crystal  space group  functional  result
CdIn2Cl2F2  C2/m  r2SCAN+rVV10 shifted to the HSE06 gap  refractive index at long wavelengths 2.08; electronic permittivity 4.32; refractive index at 589 nm 2.21; birefringence at long wavelengths 0.173; birefringence at 589 nm 0.254; Abbe number 10
K3ZnNi2F9  No. 164  HSE  theoretical band gap 6.33 eV
Tl2CeAs2O6  No. 12  r2SCAN+rVV10 shifted to the HSE06 gap  refractive index at long wavelengths 2.28; electronic permittivity 5.21; refractive index at 589 nm 2.48; birefringence at long wavelengths 0.132; birefringence at 589 nm 0.166; onset of direct absorption at 1 per μm 2.24 eV
BaLaAg10  No. 47  r²SCAN  shear modulus 21.8 GPa; Young's modulus 59.2 GPa; Poisson ratio 0.36; density 8.54 g/cm³; hydrostatic bulk modulus 70.3 GPa; universal anisotropy index 0.11
YZrGa4  I-4m2  r²SCAN  mean interband ε2 from 800 to 2500 nm 23
BaCu2(AsO4)2  P-1  r²SCAN  energy above hull 33 meV/atom; cohesive energy 4.49 eV/atom; density 4.68 g/cm³
SrCaMgSbAs  No. 36  r2SCAN+rVV10 shifted to the HSE06 gap  refractive index at 589 nm (along a) 3.46; refractive index at 589 nm (along b) 3.60; refractive index at 589 nm (along c) 3.56
Ti5Ge3  P63/mcm  r²SCAN  reflectance (450 nm) 46 %; reflectance (550 nm) 53 %; reflectance (633 nm) 55 %; reflectance (650 nm) 55 %
MgRh6GeAs3  No. 187  r²SCAN  quadrupole coupling size (Ge) 2.31 MHz; highest NQR line (Ge) 0.385 MHz; field gradient Vzz (As) -8.03 ×10²¹ V/m²; field gradient's asymmetry (As) 0.77; quadrupole coupling size (As) 60.4 MHz; highest NQR line (As) 33.0 MHz
Ca2LaMoO6  No. 14  HSE  theoretical least direct gap 1.64 eV
SrPd6Sn4  No. 187  r²SCAN  bulk modulus 114 GPa
Sr2Ir4InGe3  P-4m2  r²SCAN  shear modulus 48.3 GPa; Young's modulus 129 GPa; Poisson ratio 0.34; density 10.9 g/cm³; hydrostatic bulk modulus 132 GPa; universal anisotropy index 0.11